DFT results

Calculations on beta-Zn$_{2}$P$_{2}$O$_{7}$ with HSE06 yield a formation energy of -2.10 eV atom⁻¹. In the lab, Zn2P2O7 (C2/c) shows a formation enthalpy of -600 kcal/mol (single crystal, 298.15 K).